Calculations on the copper scandium hafnium nitride CuScHf2N4 [P6_3/mmc] with r²SCAN yield a heat of formation of -1.62 eV atom⁻¹.
With r²SCAN+D4, we obtain for S4Sb3Ti2 [P-1] a heat of formation of -0.98 eV atom⁻¹.